Calculated properties

1. orthorhombic URh2Ge2 in Fmmm: HSE06 formation energy -0.99 eV/atom
2. AlSiO3 in P-31m, +0.5% biaxial strain in the (0001) plane: r2SCAN directionally averaged hole effective mass (harmonic mean) 0.860 m₀, energy difference ΔE with respect to the unstrained lattice 0.640 meV/atom, mean in-plane stress (negative in compression) 2.180 GPa
3. orthorhombic Fe3CoPt2Ni2 in Pmmm: MACE-MPA-0 (machine-learned potential) formation energy -0.15 eV/atom
4. hexagonal MnNi6Zn in P-6m2, [1-100] axis strained uniaxially by -1.2%: r2SCAN magnetic moment 0.89 Bohr magnetons per atom
5. delafossite AgScO2 in R-3m: HSE06 calculated lowest direct band-gap energy E_dir 4.164 eV
6. rhombohedral KTlI2 in R-3m, at a pressure of 4 GPa: PET-OMat-S (machine-learned potential) atomic volume 37.5 Å^3/atom
7. tetragonal CaTiIrAl in P4/nmm, ε_biax = -1.5% in the (110) plane, all other strains zero: HSE06 calculated band gap 0.00 eV
8. NiPd2CuSn4 in C2/m: HSE06 formation energy -0.39 eV/atom